Simulation summary

## alpha-Sn (No. 227), (110) facet, 7.0 Å film, hydrogen-capped
PBEsol+D3(BJ) results
calculated smallest direct gap: 0.737 eV
lab value: bulk Sn (α (gray tin), Fd-3m): band gap 0.0 eV (zero-gap)

## corundum-type In2O3 (No. 167), (0001) facet, 7.3 Å film
r2SCAN results
ionization energy: 6.73 eV
lab value: In2O3 (Ia-3): ionisation energy 8.15 eV